## cobalt palladium silicide CoPd₃Si₄ (Pm, no. 6), +2.4% (001) biaxial strain
DFT (PBEsol) results
density of states at the Fermi level: 0.272 states/eV per atom
energy relative to the unstrained cell: 12.18 meV/atom
mean in-plane stress, positive in tension: 5.819 GPa

## titanium nitride TiN (Fm-3m, no. 225), pressurized to 9 GPa
WC results
density of states at the Fermi level: 0.396 states/eV per atom
mean Fermi velocity: 7.498 10⁵ m/s

## CoSb₆Te₂ (P-62m, no. 189)
DFT-LDA results
density of states at the Fermi level: 0.632 states/eV per atom

## MnP-type NiSi (Pnma)
LAK results
density of states at the Fermi level: 0.220 states/eV per atom

## silver manganese oxide AgMnO₂ (P6₃/mmc, no. 194), cell parameters taken from AgNiO₂
vdW-DF results
density of states at the Fermi level: 0.634 states/eV per atom
spin polarisation near the Fermi level: -73.52 %
largest spin moment on one atom: 2.073 μB

## tantalum germanide TaGe (P6₃/mmc, no. 194)
DFT-LDA results
remark: doubtful
density of states at the Fermi level: 0.833 states/eV per atom
mean Fermi velocity: 3.897 10⁵ m/s

## strontium ruthenium lead oxide Sr₂RuPbO₆ (I4/m, no. 87), cell parameters taken from Sr₂RuSnO₆
DFT (PBEsol) results
density of states at the Fermi level: 0.316 states/eV per atom
spin polarisation near the Fermi level: -90.35 %
largest spin moment on one atom: 1.454 μB

## WTiN2 (P3m1)
LAK results
density of states at the Fermi level: 0.543 states/eV per atom

## V₂O₂ClBr, free-standing 2D crystal, under an in-plane biaxial strain of +2.4%
DFT (PBE) results
density of states at the Fermi level: 0.805 states/eV per atom
spin polarisation near the Fermi level: 100 %
largest spin moment on one atom: 1.857 μB
energy relative to the unstrained cell: 6.488 meV/atom
mean in-plane stress, positive in tension: 2.251 N/m

## cadmium iron bromide CdFeBr₄, free-standing 2D crystal
DFT (PBEsol) results
density of states at the Fermi level: 0.775 states/eV per atom
spin polarisation near the Fermi level: -100 %
largest spin moment on one atom: 3.447 μB

## Au-Ag-Cd compound AuAgCd₂ (Pmm2, no. 25)
DFT (PBEsol) results
density of states at the Fermi level: 0.252 states/eV per atom
mean Fermi velocity: 13.31 10⁵ m/s

## theta-TaN (P-6m2)
DFT (PBE) results
density of states at the Fermi level: 0.033 states/eV per atom

## Ba2TiPbO6 (P4/mmm)
DFT-LDA results
density of states at the Fermi level: 0.026 states/eV per atom

## Mn-Ni compound MnNi₃ (Pm-3m, no. 221), +1.6% (110) biaxial strain
DFT-LDA results
remark: doubtful
density of states at the Fermi level: 1.515 states/eV per atom

## hafnium titanium silicide HfTiSi₂ (Pmc2₁, no. 26)
DFT (r2SCAN) results
remark: doubtful
density of states at the Fermi level: 0.233 states/eV per atom

## titanium tin selenide TiSnSe₄ (P2/m, no. 10)
rVV10 results
density of states at the Fermi level: 0.323 states/eV per atom